DFT results

Ba4Ta2O9 (P63/m, #176), p-type carriers / HSE06 + spin-orbit coupling (remark: The holes are so heavy that they may hop rather than move in bands, which the calculation assumes) / Seebeck coefficient at 900 K (doping 1e+18 per cm³): 827 μV/K / Seebeck coefficient at 900 K (doping 1e+19 per cm³): 629 μV/K / Seebeck coefficient at 900 K (doping 1e+20 per cm³): 430 μV/K / Seebeck coefficient at 900 K (doping 1e+21 per cm³): 232 μV/K
Li2Sr6Cr2ON8 (P-1, #2), electrons as charge carriers / r²SCAN + spin-orbit coupling / Seebeck coefficient at 900 K (doping 1e+18 per cm³): -760 μV/K / Seebeck coefficient at 900 K (doping 1e+19 per cm³): -562 μV/K / Seebeck coefficient at 900 K (doping 1e+20 per cm³): -364 μV/K / Seebeck coefficient at 900 K (doping 1e+21 per cm³): -172 μV/K
orthorhombic BaF2, p-type carriers / HSE06 + spin-orbit coupling (remark: The holes are so heavy that they may hop rather than move in bands, which the calculation assumes) / Seebeck coefficient at 900 K (doping 1e+18 per cm³): 898 μV/K / Seebeck coefficient at 900 K (doping 1e+19 per cm³): 700 μV/K / Seebeck coefficient at 900 K (doping 1e+20 per cm³): 502 μV/K / Seebeck coefficient at 900 K (doping 1e+21 per cm³): 305 μV/K
Ca2ZnF6 (P21/c), holes / r²SCAN + spin-orbit coupling (remark: The holes are so heavy that they may hop rather than move in bands, which the calculation assumes) / Seebeck coefficient at 900 K (doping 1e+18 per cm³): 891 μV/K / Seebeck coefficient at 900 K (doping 1e+19 per cm³): 692 μV/K / Seebeck coefficient at 900 K (doping 1e+20 per cm³): 494 μV/K / Seebeck coefficient at 900 K (doping 1e+21 per cm³): 295 μV/K